DFT results

When K2PdAs2 (Cmcm, no. 63) is calculated with hybrid DFT (HSE06), the calculated Eg (direct) is 1.59 eV. We ran VASP (LDA) on the Tl primary knock-on atom in InP strained by −1.6% and found that its displacement threshold energy is 11.1 eV, its Frenkel energy is 4.79 eV, its barrier height for the return path is 0.412 eV and its relaxation volume of the defect pair is -13.6 Å3.